orthorhombic NbSn2 (Fddd) by optB88-vdW => density of states within about 0.4 eV of the Fermi energy 0.547 states/eV per atom
TiPtSi2 (Pmn21), (010) surface, 16.7 Å film by PET-OMat-S (machine-learned potential) => surface energy γ 1.55 J/m²
orthorhombic ordered Cd0.2Zn0.8Se0.8Te0.2(010) surface (Imm2), 6.2 Å thick layer by r2SCAN => surface energy γ 0.41 J/m²
tetragonal ordered InP0.25As0.5Sb0.25 (I-42m) by r2SCAN+rVV10 => computed HOMO-LUMO energy gap ΔEHL 0.170 eV
HfZr (P-6m2), neutral Hf vacancy, under +3% of biaxial strain in the (0001) plane, 36-atom cell, Hf-rich by PET-OMAD-S (machine-learned potential) => energy of formation 2.29 eV
tetragonal BaAl2Sn2(100) surface (P4/nmm), 10.1 Å thick layer by r2SCAN+SOC => work function Φ 3.68 eV
monoclinic ordered Hf0.75Ti0.25Se1.5Te0.5 (P2/m), Sb-for-Se substitution (next to 3 Hf), 1 out of 24 by HSE06+D3(BJ) => energy of substitution 2.60 eV
SrMg4Ag2 (P42/mnm), (001) surface, 11.4 Å film by HSE06 => computed energy gap 0.00 eV
Al2BAs3, (010) film, about 11 Å thick (on the ordered crystal's own axes) by HSE12s => electron affinity χ 3.93 eV
NiAgAl3 (R3m), (11-20) surface, 5.7 Å film by LDA => work function Φ 4.43 eV
trigonal CoNi3Cu2(11-20) surface (P3m1), 7.4 Å thick layer by HISS => magnetic moment per atom 0.80 μB/atom
tetragonal Ti4MoC4 (I4/m) by PBEsol => mean atomic volume 10.9 Å³ per atom
tetragonal HfSnO4 (P-42_1m), Ga-for-Sn substitution, 1 out of 4 by r2SCAN+D3(BJ)-ATM => largest atomic spin magnetic moment 0.141 Bohr magnetons
monoclinic AsSBr (P2_1/m), free-standing 2D crystal, 1L by HSE06+D3 => avg. NN distance rNN 2.434 Å, distance between the outermost atomic planes 3.689 Å, a 3.711 Å, lattice constant b 6.507 Å
V2RhC (P63/mmc), neutral Rh vacancy, 32-atom cell, from the pure elements by HSE06 (remark: doubtful: it includes the strain energy of another functional's geometry) => energy of formation 3.02 eV
tetragonal Mg3Ge2(100) surface (P4_32_12), 10.6 Å thick layer by HSE06 => computed energy gap 0.00 eV
hexagonal CsIrS2(11-20) surface (P6_3/mmc), 7.5 Å thick layer by HSE06 => electron affinity χ 1.98 eV
orthorhombic Sr2Pd4Zn5 (Fmmm), Mg-for-Zn substitution (site 3 of 3), 1 out of 15 by r2SCAN+rVV10 => energy of substitution 0.36 eV
In2Ga3AlAs6 (Pmm2), Sn substituting for As (site 4 of 4), 1 in 12 by PBEsol => energy of substitution 1.24 eV
tetragonal FeIr8 (I4/mmm) by HSE06 => magnetic moment per atom 0.18 μB/atom
tetragonal Y5RuCu4(110) surface (P4/mmm), 9.6 Å thick layer by MACE-MPA-0 (machine-learned potential) => surface energy γ 1.00 J/m²
monoclinic Pd2Au2Cu(110) surface (C2/m), 14.1 Å thick layer by PBEsol => surface energy γ 1.70 J/m²
tetragonal BiSbO4 (I4_1/a) by MACE-MPA-0+D3(BJ) (machine-learned potential) (remark: doubtful: the cell is unstable against strain in DFT) => elastic constant C11 200.5 GPa, elastic constant C12 149.7 GPa, elastic constant C13 87.95 GPa, elastic constant C33 161.2 GPa, elastic constant C44 26.28 GPa
Sc4Pt3Sn (Pmm2) by PET-OMat-S (machine-learned potential) => mean atomic volume 19.9 Å³ per atom